First-principles data

crystal	symmetry	system	functional	remark	result
B2 AgMg	Pm-3m	on the lattice of AgCd	DFT (LDA)	-	density of states within about 0.2 eV of the Fermi energy 0.277 states/eV per atom; average electron speed at the Fermi level 12.78 10⁵ m/s
YZn3C2	P6/mmm	-	PET-OMat-S (machine-learned potential)	-	cell volume per atom 13.2 Å³ per atom
TaMoP2Cl2	P-6m2	-	PBE+D3(BJ)	-	unit-cell edge length a 3.084 angstrom; unit-cell parameter c 12.60 angstrom; density ρ 6.553 g/cm³; average distance from each atom to its closest neighbor 2.490 angstrom; d_min(P–first shell) 2.459 angstrom; distance from P to its farthest first-shell neighbor 2.459 angstrom
Ge3SSeTe	P3m1	-2.25% biaxial strain in the (11-20) plane	DFT (PBE)	-	unit-cell edge length a 3.953 angstrom; unit-cell parameter c 10.19 angstrom; density ρ 5.411 g/cm³; average distance from each atom to its closest neighbor 2.661 angstrom; d_min(Se–first shell) 2.653 angstrom; lattice strain Δd/d0 of the (11-20) planes 1.064 %
InCuO	P-42m	-	DFT (PBE)	doubtful: it includes the strain energy of another functional's geometry	ΔHf -0.34 eV atom⁻¹
Sc2AgCuCl8	P-4	+1.5% biaxial strain in the (110) plane	DFT (PBEsol)	doubtful	directional harmonic mean hole mass ⟨1/mh*⟩⁻¹ 5.715 m_0
Janus SnSSe	-	+1% biaxial strain in the (0001) plane	PBEsol+D3(BJ)	-	electron effective mass 0.25 m_0
ordered InP0.375As0.625	P2	-	hybrid DFT (HSE06)	-	calculated lowest direct band-gap energy E_dir 0.733 eV